1. tetragonal LaPtBiO (space group No. 129): MACE-MPA-0 (machine-learned potential) (remark: doubtful: it relaxed to a cell whose proportions differ from the given one's by over 8%; without LO-TO splitting) highest phonon wavenumber at q = 0 (without LO–TO splitting) 330 cm-1
2. rhombohedral Ag3O2 (space group No. 166): MACE-MPA-0 (machine-learned potential) (remark: without LO-TO splitting) highest phonon wavenumber at q = 0 (without LO–TO splitting) 466 cm-1